First-principles data

| Crystal | Symmetry | System | Functional | Remark | Result |
|---|---|---|---|---|---|
| gas-phase dissociative electron attachment e⁻ + Al(CH2SiMe3)Cl2 → Al(CH2SiMe3)Cl⁻ + Cl | - | - | r²SCAN-D4//ωB97X-D3(BJ) | not checked against measurements | thermochemical threshold at 0 K 3.58 eV |
| 2H-WSe2 | P63/mmc | (N_Se + Nb_W) complex, 2H polytype, at the measured lattice, charge 0, Cs symmetry, local vibrational mode: the 3rd highest of 3 | DFT-r2SCAN | - | harmonic ¹⁴N → ¹⁵N isotope shift for the defect N atom -18.3 cm-1 |
| amorphous mixed oxide of indium, gallium and zinc in the atomic proportions 5:1:6 | - | O atom (bonded to 4 Zn; 2.90 Å from the defect) at an O vacancy holding one H (charge -1; as H on metal; the missing O was bonded to 2 In and 2 Zn; nearest metals Zn at 1.8 Å, In at 2.0 Å, Zn at 2.3 Å, In at 2.7 Å and In at 3.7 Å) | DFT-r2SCAN | not checked against measurements; a learned potential made the glass; it may ionize in a larger cell; metals trap two of the electrons, and in HSE06 such forms are almost never as stable as charge +1; without the cell's charged background, about 0.2 eV higher per unit of positive charge; with the core hole its sign may differ | initial-state chemical shift of the O 1s binding energy from its mean in the defect-free film 0.03 eV; O 1s BE shift (initial state only, same atom, defective minus pristine) -0.06 eV |
| otherwise H-covered Si(001)-2×1 | - | band of the Ge-Si stretch of SiH3 bonded to Ge (mixed with the motion of the slab's own bonds; one mode per cell) at the reacting site after the step SiH3Cl(g) → SiH3* + Cl* (at neighbouring atoms of two dimers in one row (bare Ge and bare Ge)), 2.4 nm² cell | rev-vdW-DF2 | the product may have lower forms | average length of the stretching bonds 2.392 angstrom |
| Ru(0001)-p(2×2)-O (θ = 1/4, hcp sites) | - | F atom (bonded to W; one of 4 alike) of intact adsorbed WF6, coverage 0.99 per nm² | r²SCAN on r²SCAN+rVV10 geometries | partly dissociated, with a bond stretched by over 18%; a bond of the surface opens | ground-state partial charge on F from Bader analysis -0.60 e; Bader atomic charge q(F) in the core-hole final state, hole charge counted 0.04 e; ΔN_Bader of the adsorbate (core-hole state minus ground state, overestimates charge transfer) 0.59; max–min spread in initial-state F 1s chemical shifts among like atoms 0.29 eV |
| hydroxylated anatase TiO2(001), with 4.7 terminal OH per nm² | - | etch step HF(g) → F (on 1 Ti) + H (on 1 O) (HF splitting its H-F bond, starting over Ti and O), 1.28 nm² cell | transition-state theory on r²SCAN+rVV10 | not checked against measurements | log10 r (r in s⁻¹ per free site) from the gas phase at 1 Torr, 600 °C 4.7; log10 of the first-order rate constant in s⁻¹ for reaction of the adsorbed reactant at 25 °C 11.3; log10 of the first-order rate constant in s⁻¹ for reaction of the adsorbed reactant at 250 °C 11.6; log10 of the first-order rate constant in s⁻¹ for reaction of the adsorbed reactant at 600 °C 11.8 |
| F at the Σ11 (113)[1-10] symmetric tilt grain boundary in fcc Ir | - | substituting for Ir, 2.72 solute atoms per nm² | PBEsol + SOC + Landauer transport | the same calculation in r2SCAN missed its lab check on pure metals' clean boundaries; may not be converged | change in specific resistance relative to the clean grain boundary 0.172 fΩ m²; specific resistance 0.504 fΩ m²; R̄ 49.4 %; ballistic Landauer conductance per unit area 0.9798 ×10¹⁵ S/m² |
| clean (-111) face of HfO2 in the monoclinic phase | - | surface Hf atom (bonded to 5 O, and to F of the adsorbate; 1.0 Å below the adsorbate-free surface's top heavy atom) beside reacted NF3 (split into NO (with O from the slab, with no bond to the surface) and 3 × F (on Hf)), coverage 0.76 per nm² | r²SCAN+rVV10 | other products may be lower | smallest bonded Hf–O distance 1.99 angstrom; max. Hf-O bond distance 2.20 angstrom; surface–adsorbate Hf–F bond length 2.13 angstrom |
| Re | P63/mmc | Ta migration by the vacancy mechanism, on Re's site, paired with a vacancy of Re | DFT-r2SCAN | not checked against measurements | activation energy for migration within the (001) plane 1.69 eV; upper bound on the migration barrier for three-dimensional diffusion 1.77 eV; energy of the highest solute–vacancy exchange transition state above the lowest-energy solute–vacancy pair 0.44 eV; impurity–vacancy binding energy (positive if attractive) 0.29 eV |
| AlF3 + BCl3 → AlClF2 + BCl2F (gas-phase ligand exchange) | - | - | ωB97X-D3(BJ) | - | ΔSr(T = 298 K, P = 1 bar) 19.1 J/(mol K); zero-point energy correction to the reaction enthalpy 1.5 kJ/mol |
| octafluorocyclobutane adsorbed on bare α-quartz SiO2(0001), closed by siloxane bridges | - | coverage 0.70 per nm², intact | HSE06-D3//r²SCAN+rVV10 | not checked against measurements | binding energy to the surface (negative if bound) -0.26 eV |
| clean Mo(110) | - | bis(tert-butylimido)bis(dimethylamido)molybdenum adsorbed on a full inhibitor layer of 3-hexyne (bound by hexyne → C6H9* + ½ H2; 3.3 per nm²), less one molecule per cell,, 1.54 nm² cell, gas at 10 Pa | transition-state theory on r²SCAN+rVV10 | not checked against measurements; with estimated vibrations | log10 of the equilibrium site occupancy (fraction of sites) by the intact molecule at 250 °C, neglecting reactions -7.6 |